Calculated properties

Task: estimate the r2SCAN+D3(BJ) result for a neutral Hf vacancy (site 2 of 3) in Hf3S5Se in P3m1 (36-atom cell, from the pure elements).
Answer: ΔEf 9.99 eV

Task: estimate the PBE+D3(BJ) result for neutral Li at an interstitial site (Li_{i}) in SnPtSSe3 in P3m1, no. 156 (24-atom cell, from the pure elements).
Answer: ΔEf -1.46 eV

Q: What does PET-OMAD-S+D3(BJ) (machine-learned potential) give for a neutral Ga vacancy (V_{Ga}) (site 1 of 2) in Ga2AlSb3 in P3m1, no. 156 (24-atom cell, from the pure elements)?
A: The ΔEf is 2.08 eV.

Task: estimate the rev-vdW-DF2 result for a neutral Ge self-interstitial (Ge_{i}) in GeBi2Se4 in R3m, no. 160 (28-atom cell, from the pure elements) (remark: doubtful).
Answer: ΔEf 1.53 eV

Task: estimate the PBE+D3(BJ) result for a neutral Sn vacancy in alpha-SnO in P4/nmm (32-atom cell, O-rich).
Answer: ΔEf -0.58 eV

Q: What does r2SCAN meta-GGA give for a neutral O vacancy in ZnO in I4/mmm (under -0.8% of biaxial strain in the (001) plane, 32-atom cell, Zn-rich) (remark: doubtful: it includes the strain energy of another functional's geometry)?
A: The ΔEf is 1.59 eV.

Q: What does PET-OMAD-S (machine-learned potential) give for a neutral K vacancy (V_{K}) in KCu4Se3 in P4/mmm, no. 123 (32-atom cell, from the pure elements)?
A: The ΔEf is 2.10 eV.

Q: What does AM05 give for a neutral In vacancy (V_{In}) (next to 2 N and 2 P) in In3AlNP3 in Amm2, no. 38 (32-atom cell, from the pure elements) (remark: doubtful: it includes the strain energy of another functional's geometry)?
A: The ΔEf is 4.13 eV.